Simulation summary

[r2SCAN+U] orthorhombic Be₄NiO₅ (Cmc2₁, #36): energy of formation = -2.66 eV/atom
[r²SCAN] orthorhombic Ru₂SiO₆ (Pnma, #62): calculated least direct gap = 0.24 eV
[r2SCAN+rVV10] triclinic WSe₃ (P1, #1): volume = 22.7 Å³/atom
[r²SCAN] Rb2GeF6 (Immm): electronic permittivity by r2SCAN = 1.94
[r2SCAN+U] triclinic Li₃La₈Mn₂Sb₃O₂₄ (P1̄, #2): shear modulus = 62 GPa, Young's modulus = 158 GPa
[r²SCAN] Zr3Ir4Zn (Im-3m), (110) surface: surface energy = 1.40 J/m2
[GGA-PBEsol] orthorhombic Ti₄MnNi₃Pb₂Sb₂ (Cmm2, #35): bulk modulus = 133 GPa
[GGA-PBEsol] MnPtSi2 (P21/m): shear modulus = 95 GPa, Young's modulus = 245 GPa